Computed values

With r2SCAN meta-GGA, we obtain for Sc4GeAsSe2 (P2/m) an average QTAIM atomic volume of Sc of 11.3 Å³, an average QTAIM atomic volume of Ge of 30.2 Å³, an average QTAIM atomic volume of As of 30.0 Å³ and an average QTAIM atomic volume of Se of 30.0 Å³.
Calculations on Cr5Ir (P4/mmm, #123) with r2SCAN meta-GGA yield an average QTAIM atomic volume of Cr of 11.9 Å³ and an average QTAIM atomic volume of Ir of 19.2 Å³.
With r2SCAN meta-GGA, we obtain for Chevrel-phase BaMo6S8 an average QTAIM atomic volume of Ba of 25.9 Å³, an average QTAIM atomic volume of Mo of 13.4 Å³ and an average QTAIM atomic volume of S of 24.4 Å³.
Calculations on U2H2Br3Cl (P3m1, #156) with r²SCAN+rVV10 yield an average QTAIM atomic volume of U of 20.3 Å³, an average QTAIM atomic volume of H of 7.3 Å³, an average QTAIM atomic volume of Br of 33.9 Å³ and an average QTAIM atomic volume of Cl of 29.5 Å³.
Calculations on La6CuIn3 (Pnnm) with r2SCAN meta-GGA yield an average QTAIM atomic volume of La of 27.7 Å³, an average QTAIM atomic volume of Cu of 26.8 Å³ and an average QTAIM atomic volume of In of 41.0 Å³.
Calculations on LaGaSb2 (C2221) with r²SCAN+rVV10 yield an average QTAIM atomic volume of La of 23.1 Å³, an average QTAIM atomic volume of Ga of 19.7 Å³ and an average QTAIM atomic volume of Sb of 33.7 Å³.
With r2SCAN meta-GGA, we obtain for GeF3 (Fm-3m, #225) an average QTAIM atomic volume of Ge of 9.8 Å³ and an average QTAIM atomic volume of F of 15.9 Å³.
With r2SCAN meta-GGA, we obtain for CaIrSi2 (Cmcm, #63) an average QTAIM atomic volume of Ca of 13.5 Å³, an average QTAIM atomic volume of Ir of 25.5 Å³ and an average QTAIM atomic volume of Si of 17.0 Å³.
Calculations on Fe3CrSb2(PO4)6 (R3, #146) with r²SCAN+U yield an average QTAIM atomic volume of Fe of 7.6 Å³, an average QTAIM atomic volume of Cr of 7.7 Å³, an average QTAIM atomic volume of Sb of 20.1 Å³, an average QTAIM atomic volume of P of 2.8 Å³ and an average QTAIM atomic volume of O of 15.6 Å³.
With r2SCAN meta-GGA, we obtain for TiMnIrAl (I-4m2, #119) an average QTAIM atomic volume of Ti of 9.5 Å³, an average QTAIM atomic volume of Mn of 13.3 Å³, an average QTAIM atomic volume of Ir of 27.7 Å³ and an average QTAIM atomic volume of Al of 7.1 Å³.
Calculations on CsPaSe2 (P21/m, #11) with r²SCAN+rVV10 yield an average QTAIM atomic volume of Cs of 36.0 Å³, an average QTAIM atomic volume of Pa of 23.3 Å³ and an average QTAIM atomic volume of Se of 34.6 Å³.
Calculations on AlH2Cl3 (Cmcm, #63) with r²SCAN+rVV10 yield an average QTAIM atomic volume of Al of 4.5 Å³, an average QTAIM atomic volume of H of 8.8 Å³ and an average QTAIM atomic volume of Cl of 31.7 Å³.
Calculations on Zr2Co2Sn (Cmmm, #65) with r2SCAN meta-GGA yield an average QTAIM atomic volume of Zr of 14.9 Å³, an average QTAIM atomic volume of Co of 15.9 Å³ and an average QTAIM atomic volume of Sn of 26.8 Å³.
Calculations on Sc5ZrAl4 (P4/mmm, #123) with r2SCAN meta-GGA yield an average QTAIM atomic volume of Sc of 13.0 Å³, an average QTAIM atomic volume of Zr of 30.6 Å³ and an average QTAIM atomic volume of Al of 26.4 Å³.
With r2SCAN meta-GGA, we obtain for LaCuZn2 (Cmcm) an average QTAIM atomic volume of La of 22.3 Å³, an average QTAIM atomic volume of Cu of 17.1 Å³ and an average QTAIM atomic volume of Zn of 18.2 Å³.
Calculations on ZnVO(PO4) (C2/c, #15) with r²SCAN+U yield an average QTAIM atomic volume of Zn of 10.8 Å³, an average QTAIM atomic volume of V of 8.0 Å³, an average QTAIM atomic volume of P of 2.9 Å³ and an average QTAIM atomic volume of O of 14.0 Å³.